Simulation summary

compound, symmetry, method, remark, result
BiIn3Te4, I4/mmm, r2SCAN+rVV10, -, elastic constant (C11) 76.1 GPa; elastic constant (C12) 36.8 GPa; elastic constant (C13) 29.5 GPa; elastic constant (C33) 78.7 GPa; elastic constant (C44) 10.4 GPa; elastic constant (C66) 10.8 GPa
ZnKCs₂F₆, #225, r2SCAN, -, unscreened plasma energy of free electrons 0.89 eV; lowest plasmon 0.62 eV; width of clear window above plasmon 0.39 eV; sunlight absorbed by an opaque piece 90 %; daylight through a 10 nm film 91 %; mean interband ε2 from 800 to 2500 nm 0.60
SnRb₂Te₂S, #2, r2SCAN+rVV10, -, electron effective mass 0.73 electron masses
WTaZr, #74, r2SCAN, -, elastic constant (C11) 294 GPa; elastic constant (C12) 132 GPa; elastic constant (C13) 164 GPa; elastic constant (C22) 251 GPa; elastic constant (C23) 152 GPa; elastic constant (C33) 261 GPa
IrBa₃O₆, #128, r2SCAN shifted to the HSE06 gap, -, calculated onset above band gap 0.42 eV; onset of direct absorption at 10 per μm 2.50 eV; direct absorption at 589 nm 0.29 per μm; efficiency of an ideal solar cell 0.5 μm thick by direct absorption 14.7 %
Ac₂IF₅, #71, r2SCAN, -, nearest neighbours (Ac–F) 2.37 Å; nearest neighbours (I–F) 3.55 Å
PtAgF₅, #15, r2SCAN, -, volume 15.1 Å³ per atom
InPd₆W, #123, r2SCAN, -, nearest neighbours (Pd–Pd) 2.72 Å; nearest neighbours (W–Pd) 2.72 Å; nearest neighbours (Pd–In) 2.78 Å
PbCs₂ICl₃, #107, r2SCAN+rVV10, -, hole mass (in the ab plane) 0.31 m_e
C₃H₃F₃NNaO₃S, #62, r2SCAN+rVV10, -, "electrons per atom (filled shells, H 1s) 0.6; band centre from the valence band top (filled shells, H 1s) -4.46 eV; electrons per atom (filled shells, S 3p) 1.4; band centre from the valence band top (filled shells, S 3p) -5.71 eV; electrons per atom (filled shells, F 2p) 5.1; band centre from the valence band top (filled shells, F 2p) -5.49 eV"
Y₃P₂S, #164, r2SCAN, -, mean Bader charge (Y) 1.83 e; mean Bader charge (P) -1.96 e; mean Bader charge (S) -1.56 e
TiAuSi2, Cmcm, r2SCAN, -, reflectance (450 nm) 55 %; reflectance (550 nm) 58 %; reflectance (633 nm) 55 %; reflectance (650 nm) 55 %
Ti4AgGaC2, P63/mmc, r2SCAN, -, site moments (Ag) 0.08 μB
HfY₆S₈, #225, r2SCAN, "metallic, and in good metals electrons carry most of the heat", bulk over shear modulus 1.69; longitudinal sound speed 5.70 km/s; transverse sound speed 3.28 km/s; mean sound speed 3.65 km/s; Debye temperature 388 K; minimum lattice thermal conductivity 0.87 W/(m K)
Hf2CBi2, R-3m, r2SCAN+rVV10, -, formation energy -0.64 eV per atom
CaAuIn, P63/mmc, r2SCAN, -, width of hyperbolic range 0.00 eV; mean interband ε2 from 800 to 2500 nm 16